Simulation summary

crystal & symmetry & system & method & remark & result \\
\hline
tetragonal Hg$_{2}$CdMg$_{2}$Te$_{5}$ & I$\bar{4}$m2 & - & LDA & - & cell volume per atom 33.1 A^3/atom \\
NbSbBr & P-6m2 & - & rev-vdW-DF2 & - & density 6.929 g cm⁻³; mean nearest-neighbor separation 2.792 angstrom; lattice parameter a 3.301 angstrom; lattice parameter c 14.96 angstrom; mean Nb-site bond distance (CN = 6) 2.792 angstrom \\
1T-GeSe2 & P-3m1 & on the lattice of SnSe2 & optB88-vdW & without LO-TO splitting & highest optical phonon frequency at Γ 233 1/cm \\
Ta2W3N5 & Cm & +3% biaxial strain in the (010) plane & revTPSS & - & theoretical energy band gap 0.00 eV \\
hexagonal Gd$_{2}$O$_{3}$ & P$\bar{3}$m1 & +2.4% uniaxial strain along [0001] & r²SCAN & - & magnetic moment per atom 2.80 Bohr magnetons per atom \\
In$_{2}$SeS & - & free-standing 2D crystal & AM05 & - & theoretical min. direct gap 1.799 eV \\
tetragonal Zr$_{3}$HfO$_{8}$ & I$\bar{4}$2m & - & SevenNet-l3i5+D3(BJ) (machine-learned potential) & without LO-TO splitting & highest optical phonon frequency at Γ 686 1/cm \\
In4S2SeTe & P3m1, trigonal & - & MACE-MPA-0+D3(BJ) (machine-learned potential) & without LO-TO splitting & highest optical phonon frequency at Γ 264 1/cm \\